Q: What does GGA-PBE give for HfSiC2 in P63mc?
A: The hole mass (harmonic mean over directions) is 0.420 m_e.

Q: What does LDA give for defect chalcopyrite CdIn2Te4 in I-4?
A: The hole mass (harmonic mean over directions) is 0.150 m_e.